Calculated properties

Within rMS-RPBEl, SiSn (space group F-43m) (-0.75% biaxial strain in the (111) plane) is found to have an electron effective mass m* of 0.14 m_0.
Within GGA-PBEsol, SrCrFeP2 (space group I-4m2) is found to have a calculated band-gap energy of 0.0 eV.
Within optB88-vdW, HfWSiGe (space group P21/m) is found to have a density of electronic states g(E) within roughly 0.2 eV on either side of the Fermi level of 0.470 states/eV per atom.
Within SCAN, KNiO6I (space group P312) is found to have an absorption edge at α = 10 μm⁻¹ of 2.119 eV, an optical reflectivity at a wavelength of 589 nm of 27.09 %, a 589 nm refractive index of 3.105, an imaginary refractive index (589 nm) of 0.428, a 193 nm refractive index of 1.333 and an imaginary refractive index (193 nm) of 0.571.
Mo2Cr3C2 (space group C2/m) (uniaxially strained by -1.2% along [100]) was studied in HSE (remark: doubtful: the average over energy may be far from the value at the Fermi level itself, and can even change the other way), where its density of electronic states g(E) within roughly 0.2 eV on either side of the Fermi level equals 0.483 states/eV per atom.
Within r²SCAN, Co2AgCu (space group R-3m) (↑↑↓↓ spin order) is found to have a density of electronic states g(E) within roughly 0.4 eV on either side of the Fermi level of 0.647 states/eV per atom, a maximum site-projected spin moment of 1.810 μB and an energy relative to the state initialized with parallel spins of 204.0 meV per Co atom.
InAlPAs (space group P3m1) (-3% uniaxial strain along [1-100]) was studied in M11, where its calculated band-gap energy equals 5.3 eV.
ZrFeC2 (space group P4/nmm) was studied in r²SCAN, where its polycrystalline shear modulus in the Voigt-Reuss-Hill approximation equals 129.7 GPa, its VRH Young's modulus equals 334.8 GPa, its single-crystal elastic constant C11 equals 434.7 GPa, its single-crystal elastic constant C12 equals 167.6 GPa, its single-crystal elastic constant C13 equals 170.6 GPa and its single-crystal elastic constant C33 equals 518.4 GPa.
Nb4VRh5 (space group P4/mmm) (-0.75% biaxial strain in the (001) plane) was studied in PET-OMat-S (machine-learned potential), where its strain energy per atom equals 1.485 meV per atom and its ⟨σ_∥⟩ (tension positive) equals -2.076 GPa.
Rb3SF (space group Pm-3m) was studied in GGA-PBEsol, where its median photon energy of the optical transitions equals 5.397 eV.
Within r²SCAN, YMn3Ga9 (space group C2/m) (+1.5% uniaxial strain along [001]) is found to have a density of electronic states g(E) within roughly 0.4 eV on either side of the Fermi level of 0.435 states/eV per atom, an electron spin polarization in an energy window around E_F of -27.33 % and a maximum site-projected spin moment of 3.278 μB.
Within AFQMC, CaH2Se2 (space group P-3m1) is found to have an E_coh per atom of 3.225 eV per atom.
KMnBiCl6 (space group P312) was studied in r²SCAN (remark: doubtful), where its hole conductivity effective mass (directional harmonic mean) equals 3.736 m_0.
SbNO2F6 (space group Cmmm) (at 8 GPa) was studied in r2SCAN+D3(BJ), where its V/N equals 11 Å³/atom.
Ta8Co3NiAl12 (space group R-3m) was studied in EAM (force field) (remark: doubtful: it relaxed to a cell whose proportions differ from the given one's by over 8%), where its V/N equals 16 Å³/atom.
TiNbAlC (space group P-6m2) was studied in r²SCAN, where its ρ equals 5.248 g/cm³, its ⟨d_NN⟩ equals 2.328 Å, its a equals 3.079 Å and its c lattice constant equals 27.72 Å.